Crystal  Symmetry  Case  Functional  Result
triclinic C$_{18}$H$_{14}$O$_{2}$Se$_{2}$  P$\bar{1}$  lattice parameters set to C$_{18}$H$_{14}$O$_{2}$S$_{2}$ values  mBEEF  computed band gap E$_{g}$ 1.0 eV
orthorhombic Hf$_{2}$FeIr$_{3}$  Cmmm  uniaxially strained by +1.5% along [001], zero transverse strain  r2SCAN  magnetic moment per atom 0.4 Bohr magnetons per atom